DFT results

ScHfN2 (space group I41/amd) was studied in DFT-r2SCAN, where its ΔEf equals -2.13 eV/atom.
CdIn2SnP4 (space group I-4, #82) was studied in HSE06+D3, where its ΔEf equals -0.21 eV/atom.
Within DFT-r2SCAN, wurtzite GaSb (space group P63mc) is found to have a ΔEf of -0.22 eV/atom. Measurements on GaSb (F-43m) find a formation enthalpy of -41.8 kJ/mol (298 K).
Zn2Ge3O8 (space group P4_332, #212) was studied in DFT-r2SCAN, where its ΔEf equals -1.77 eV/atom.
Within optB86b-vdW, SiF4 (tetrafluorosilane) (space group I4/mmm, #139) is found to have a ΔEf of -3.04 eV/atom.
PbGeSe2 (space group R3m, #160) was studied in r2SCAN+rVV10, where its ΔEf equals -0.39 eV/atom.
Ta5W4Sb3 (space group P42/mmc) was studied in r2SCAN+rVV10, where its ΔEf equals 0.08 eV/atom.
Within DFT-r2SCAN, Hf2TlC (space group R-3m, #166) is found to have a ΔEf of -0.70 eV/atom.
Within PBE0, CaF2 (space group Fm-3m) is found to have a ΔEf of -4.10 eV/atom. When CaF2 (Fm-3m) is measured, the formation enthalpy is -1220 kJ/mol, or -4.215 eV/atom (298 K).
AsTeSe4 (space group C2/m) was studied in r2SCAN+D4, where its ΔEf equals 0.01 eV/atom.
Within DFT-r2SCAN, Zr4NbN5 (space group I4/m, #87) is found to have a ΔEf of -1.78 eV/atom.
Within DFT-r2SCAN, AgVWO6 (space group Cc) is found to have a ΔEf of -2.00 eV/atom.
Mg2Zn2RuMo5N10 (space group P6_3/mmc, #194) was studied in DFT-r2SCAN, where its ΔEf equals -0.56 eV/atom.
YOBr (space group P4/nmm) was studied in DFT-r2SCAN, where its ΔEf equals -3.23 eV/atom.
Zn2BeTe2Se (space group Cmc2_1, #36) was studied in r2SCAN+rVV10, where its ΔEf equals -0.61 eV/atom.
Cs2NaAs3O9 (space group P6_3/m, #176) was studied in DFT-r2SCAN, where its ΔEf equals -1.63 eV/atom.
Within DFT-r2SCAN, AcCd2 (space group Imma, #74) is found to have a ΔEf of -0.39 eV/atom.
Within r2SCAN+rVV10, Rb2Sn5As6 (space group I-43m, #217) is found to have a ΔEf of -0.10 eV/atom.
Within r2SCAN+rVV10, Ti3Ru3AsP2 (space group Cm, #8) is found to have a ΔEf of -1.03 eV/atom.
KNa5AlAs3 (space group P-1, #2) was studied in DFT-r2SCAN, where its ΔEf equals -0.61 eV/atom.
Within r2SCAN+rVV10, Bi2HfO4S (space group P21/c) is found to have a ΔEf of -2.12 eV/atom.
Cu2HgSiSe3S (space group Cm, #8) was studied in DFT-r2SCAN, where its ΔEf equals -0.39 eV/atom.
Within DFT-r2SCAN, HfN (hafnium mononitride) (space group P6_3/mmc, #194) is found to have a ΔEf of -1.89 eV/atom. Measurements on HfN (Fm-3m) find a formation enthalpy of -368.84 kJ/mol (298 K).
Within DFT-r2SCAN, Li2TeO4 (lithium tellurate) (space group P4_122, #91) is found to have a ΔEf of -1.68 eV/atom.